Simulation summary

1. silicon (Si), pair made of substitutional gold and substitutional sulfur, q = +1, S = 1, approx. C3v: DD-PBE0 on HSE06 geometries (remark: the ground state is unsure) N↑ − N↓ summed over all Au atoms 0.36 electrons, N↑ − N↓ summed over all S atoms 0.02 electrons, N↑ − N↓ summed over all Si atoms 1.62 electrons